At the hybrid DFT (HSE06) level, AlSc₂N₃ (Immm, no. 71) (-0.5% uniaxial strain along [001]) shows a longest N bond length in the first coordination shell of 2.240 Å and a mean transverse normal strain of 0.099 %. According to DFT (r2SCAN), ordered In₀.₂₅Al₀.₇₅N (Amm2, no. 38) (-1.5% biaxial strain in the (001) plane) has a longest N bond length in the first coordination shell of 2.101 Å and a lattice strain Δd/d0 of the (001) planes of 1.641 %. At the r2SCAN+D3(BJ) level, AgNCO (P21/m) (+2% biaxial strain in the (001) plane) shows a longest N bond length in the first coordination shell of 1.199 Å and a lattice strain Δd/d0 of the (001) planes of -1.716 %. According to DFT (r2SCAN), Mg2GaPN4 (Pmn21) has a longest N bond length in the first coordination shell of 1.679 Å. According to DFT (r2SCAN), Sn₂CN₄ (Aea2, no. 41) (-1.2% uniaxial strain along [001]) has a longest N bond length in the first coordination shell of 2.040 Å and a mean transverse normal strain of 0.067 %. At the DFT (r2SCAN) level, SnGe2N4 (Imma) (+1% biaxial strain in the (010) plane) shows a longest N bond length in the first coordination shell of 2.152 Å and a lattice strain Δd/d0 of the (010) planes of -0.433 %. According to DFT (r2SCAN), Ga₃InAs₃N (Pm, no. 6) (+2.4% uniaxial strain along [001]) has a longest N bond length in the first coordination shell of 1.981 Å and a mean transverse normal strain of -0.549 %. At the DFT (r2SCAN) level, baddeleyite-type NbNO (+1% biaxial strain in the (010) plane) shows a longest N bond length in the first coordination shell of 2.226 Å and a lattice strain Δd/d0 of the (010) planes of -0.646 %. At the DFT (r2SCAN) level, AlBN2 (Pmn21) (at 8 GPa) shows a longest N bond length in the first coordination shell of 1.856 Å and a ΔV/V of -2.874 %. At the DFT (r2SCAN) level, ZnN₆ (C2, no. 5) (+3% uniaxial strain along [100]) shows a longest N bond length in the first coordination shell of 1.222 Å and a mean transverse normal strain of -1.152 %. According to DFT (r2SCAN), GaAl2N3 (Imm2) (+1% biaxial strain in the (001) plane) has a longest N bond length in the first coordination shell of 1.967 Å and a lattice strain Δd/d0 of the (001) planes of -1.078 %. According to r2SCAN+rVV10, BN (Fmm2, no. 42) has a longest N bond length in the first coordination shell of 1.445 Å.